Computed values

corundum-type indium oxide in R-3c, No. 167, CB electrons; HSE06+SOC; thermopower at 600 K for a doping level of 1e+18 cm⁻³ -382 uV/K; thermopower at 600 K for a doping level of 1e+19 cm⁻³ -194 uV/K; thermopower at 600 K for a doping level of 1e+20 cm⁻³ -60 uV/K